Calculated properties

r2SCAN run on Ba2Au3In2 (C2/m, #12) finished: total DOS at the Fermi energy calculated with SOC = 0.42 per eV per atom
r2SCAN run on MgNiPt2 (I4/mmm, #139) finished: total DOS at the Fermi energy calculated with SOC = 0.63 per eV per atom, cohesion energy calculated with SO coupling = 4.62 eV atom⁻¹
r2SCAN run on Mn2Pd2PtCu2 (C2/m, #12) finished: total DOS at the Fermi energy calculated with SOC = 0.45 per eV per atom
r2SCAN run on La6TaO12 (R-3, #148) finished: total DOS at the Fermi energy calculated with SOC = 0.53 per eV per atom, cohesion energy calculated with SO coupling = 6.93 eV atom⁻¹
r2SCAN run on SrCa8Ir2 (C2/m, #12) finished: total DOS at the Fermi energy calculated with SOC = 0.67 per eV per atom
r²SCAN+rVV10 run on La2InSb4 (P-4m2, #115) finished: total DOS at the Fermi energy calculated with SOC = 0.26 per eV per atom
r2SCAN run on Pt6Cu2Al (P42/mnm, #136) finished: total DOS at the Fermi energy calculated with SOC = 0.51 per eV per atom, cohesion energy calculated with SO coupling = 5.09 eV atom⁻¹
r2SCAN run on Sc2BiP (R-3m, #166) finished: total DOS at the Fermi energy calculated with SOC = 0.32 per eV per atom
r²SCAN+rVV10 run on IrPdSb6 (C2/m) finished: total DOS at the Fermi energy calculated with SOC = 0.42 per eV per atom
r2SCAN run on Nb2Mn3Pt (R-3m, #166) finished: total DOS at the Fermi energy calculated with SOC = 0.92 per eV per atom, cohesion energy calculated with SO coupling = 4.87 eV atom⁻¹
r2SCAN run on Sc2Ta2C3 (C2/m, #12) finished: total DOS at the Fermi energy calculated with SOC = 0.39 per eV per atom, cohesion energy calculated with SO coupling = 7.29 eV atom⁻¹
r2SCAN run on Gd3PuB24 (P4/mmm, #123) finished: total DOS at the Fermi energy calculated with SOC = 0.21 per eV per atom
r2SCAN run on Ti2TaGe2 (P4/mbm, #127) finished: total DOS at the Fermi energy calculated with SOC = 0.44 per eV per atom
r2SCAN run on HfCu2Zn2 (Pmmn, #59) finished: total DOS at the Fermi energy calculated with SOC = 0.40 per eV per atom, cohesion energy calculated with SO coupling = 3.49 eV atom⁻¹
r2SCAN run on Pr5Ir4Sn10 (P4/mbm, #127) finished: total DOS at the Fermi energy calculated with SOC = 0.42 per eV per atom
r²SCAN+rVV10 run on Cs2Pd2Au (R-3m, #166) finished: total DOS at the Fermi energy calculated with SOC = 0.53 per eV per atom
r2SCAN run on Nb4Sn2C (Pbam, #55) finished: total DOS at the Fermi energy calculated with SOC = 0.49 per eV per atom
r2SCAN run on TaFe4Pd (F-43m, #216) finished: total DOS at the Fermi energy calculated with SOC = 0.36 per eV per atom
r2SCAN run on Sc4Pd2PtAu (R-3m, #166) finished: total DOS at the Fermi energy calculated with SOC = 0.53 per eV per atom
r2SCAN run on LaNiPtSn2 (P21/m, #11) finished: total DOS at the Fermi energy calculated with SOC = 0.53 per eV per atom
r2SCAN run on La2NiAu3Ge4 (P-4m2, #115) finished: total DOS at the Fermi energy calculated with SOC = 0.46 per eV per atom
r2SCAN run on BaPtZn2P (I4mm, #107) finished: total DOS at the Fermi energy calculated with SOC = 0.31 per eV per atom
r2SCAN run on ZrIr (Pnma) finished: total DOS at the Fermi energy calculated with SOC = 0.49 per eV per atom, cohesion energy calculated with SO coupling = 6.93 eV atom⁻¹
r2SCAN run on Sc4IrCu2Al (R-3m, #166) finished: total DOS at the Fermi energy calculated with SOC = 0.54 per eV per atom, cohesion energy calculated with SO coupling = 4.79 eV atom⁻¹
r2SCAN run on Pd4Au3Ga2 (C2/m, #12) finished: total DOS at the Fermi energy calculated with SOC = 0.28 per eV per atom
r2SCAN run on La8IrGa3 (P63mc, #186) finished: total DOS at the Fermi energy calculated with SOC = 0.54 per eV per atom
r2SCAN run on Y2PtAg (P21/m, #11) finished: total DOS at the Fermi energy calculated with SOC = 0.59 per eV per atom
r2SCAN run on SrIrO3 (R-3c) finished: total DOS at the Fermi energy calculated with SOC = 0.32 per eV per atom
r2SCAN run on Hf2ZrSi (Cmcm, #63) finished: total DOS at the Fermi energy calculated with SOC = 0.72 per eV per atom, cohesion energy calculated with SO coupling = 6.11 eV atom⁻¹
r2SCAN run on ZrPtIn (P-62c) finished: total DOS at the Fermi energy calculated with SOC = 0.26 per eV per atom
r²SCAN+rVV10 run on Sr5Ca2Bi5 (C2/m, #12) finished: total DOS at the Fermi energy calculated with SOC = 0.26 per eV per atom
r2SCAN run on Zr4TaIn3 (I4/mmm, #139) finished: total DOS at the Fermi energy calculated with SOC = 0.34 per eV per atom